DFT results

Task: estimate the transition-state theory on rev-vdW-DF2//r2SCAN+rVV10 (no better than guessing on published processes) result for the initial uptake of bis(cyclopentadienyl)dihydridomolybdenum after the inhibitor (dimethylamino)trimethylsilane (100 Pa; a layer with a one-molecule gap in each cell wherever it stays) on Mo(110) (bare) against a-Si3N4 terminated by NH2 at 4.3 per nm² and NH at 4.3 per nm² (P_prec = 10 Pa) (remark: this method missed its lab check on sticking probabilities; first steps on ideal surfaces, not a film's selectivity; one patch of a glass that a learned potential made; the slab has a lower form; this approach missed its lab check on selectivity; uptake on Mo(110) may be too high).
Answer: log10 of the uptake rate on Mo(110) over that on Si3N4 (150 °C) 21.3, log10 of the uptake rate on Mo(110) over that on Si3N4 (250 °C) 18.3 and log10 of the uptake rate on Mo(110) over that on Si3N4 (350 °C) 16.2